Simulation summary

At the hybrid DFT (HSE06) level, a selenium-on-zinc antisite defect (Se(Zn)) in Be2 Se3 Zn1 (space group Cc, #9) shows a trap level E_t − E_v (1+/2+) of 0.18 eV, a trap depth E_c − E_t (1+/2+) of 3.35 eV, a trap level E_t − E_v (0/1+) of 0.74 eV, a trap depth E_c − E_t (0/1+) of 2.79 eV, a trap level E_t − E_v (1-/0) of 2.07 eV and a trap depth E_c − E_t (1-/0) of 1.46 eV.